Simulation summary

When LaCu in Pm-3m (using the LaAg cell parameters) is calculated with DFT (PBEsol), the bulk modulus K is 35 GPa. We ran SevenNet-0 (machine-learned potential) on V2TaNbO8 in C222 and found that its bulk modulus K is 151 GPa. We ran SevenNet-l3i5 (machine-learned potential) on Ge3Sb4 in I-43d and found that its bulk modulus K is 9 GPa. When Al2Ni in Fm-3m is calculated with optB86b-vdW, the bulk modulus K is 115 GPa. When Ba2PbHf3O9 in P4/mmm is calculated with MACE-MPA-0 (machine-learned potential), the bulk modulus K is 166 GPa. When In3GaAl2P6 in P3m1 is calculated with DFT (LDA), the bulk modulus K is 79 GPa. We ran DFT (LDA) on wurtzite cadmium oxide and found that its bulk modulus K is 106 GPa. In the lab, CdO (Fm-3m) shows a bulk modulus of 140 GPa. When LuIn3 in Pm-3m is calculated with DFT (PBE), the bulk modulus K is 55 GPa. When lonsdaleite (carbon) is calculated with GFN1-xTB (tight binding), the bulk modulus K is 529 GPa. As measured, C (diamond, Fd-3m) has a bulk modulus of 460 GPa. We ran CHGNet 0.3.0 (machine-learned potential) on TiMo2NbO8 in Immm (remark: doubtful: it relaxed to a cell whose proportions differ from the given one's by over 8%) and found that its bulk modulus K is 152 GPa. We ran DFT (r2SCAN) on YbMg2Sb2 in P-3m1 and found that its bulk modulus K is 46 GPa. We ran PET-OMat-S (machine-learned potential) on In5ScN6 in P31m (using the In5AlN6 cell parameters) and found that its bulk modulus K is 152 GPa. We ran rev-vdW-DF2 on 3R-tungsten disulfide in R3m and found that its bulk modulus K is 59 GPa. In the lab, WS2 (P63/mmc) shows a bulk modulus of 61 GPa. We ran PET-OMAD-S (machine-learned potential) on TaNbV2O10 in P4 and found that its bulk modulus K is 86 GPa. When Mo3Nb3CN5 in P4mm is calculated with PET-OMat-S (machine-learned potential), the bulk modulus K is 316 GPa. We ran DFT (PBE) on BaInAs in P3m1 and found that its bulk modulus K is 34 GPa.